First-principles data

[rev-vdW-DF2] reaction Ni(CH3N(CH3)CH2C(CH3)O)(dmap)* → Ni(dmap)* + CH3N(CH3)CH2C(CH3)O* on Ni/Si-terminated NiSi(010) (axes b < a < c), dmap: 1-dimethylamino-2-propoxide (remark: the saddle has no imaginary mode on a rigid slab; the surface itself rearranges; an earlier saddle may be higher): Ni-O distance in the transition state (breaking bond) = 2.86 Å, net Bader charge on the adsorbate in the transition state = -1.63 e, zero-point correction to the forward barrier = -0.02 eV